Simulation summary

formula	case	theory	remark	result
Ni-doped monoclinic ZrO2 (P21/c) with Ni on 6.25% of cation sites and charge-compensating vacancies on 3.12% of O sites	stress-free, one quasi-random Zr30Ni2O62 cell	r2SCAN+rVV10	-	average AIM (Bader) charge of Ni 1.30 e; average AIM (Bader) charge of Zr 2.68 e; average AIM (Bader) charge of O -1.34 e
Ni-doped tetragonal (P42/nmc) HfO2 with Ni on 9.38% of cation sites and compensating vacancies on 4.69% of O sites	stress-free, one quasi-random Hf29Ni3O61 cell	r2SCAN+rVV10	the tetragonal cell is distorted, and is tetragonal only on average	average AIM (Bader) charge of Ni 1.32 e; average AIM (Bader) charge of Hf 2.72 e; average AIM (Bader) charge of O -1.36 e